Task: estimate the r²SCAN result for the Be<sub>i</sub>–B<sub>Ga</sub> pair in gallium mononitride (charge +2, Cs symmetry, local vibrational mode: the highest of 13, mainly a stretch of N-B).
Answer: ¹¹B→¹⁰B isotope shift of the harmonic frequency for the defect's B atom 37.0 1/cm and isotopic shift in harmonic frequency on replacing ¹⁴N with ¹⁵N at a site 1.46 Å from the defect's B -8.3 1/cm

Q: What does r²SCAN give for the v<sub>Ga</sub>–Si<sub>In</sub> pair in CuAu-I ordered InGaAs<sub>2</sub> (In and Ga in alternate (001) planes (the real alloy is mostly random), charge -2, C1 symmetry, local vibrational mode: the 3rd highest of 3)?
A: The harmonic vibrational frequency shift on substituting ³⁰Si for the defect's ²⁸Si is -9.2 1/cm.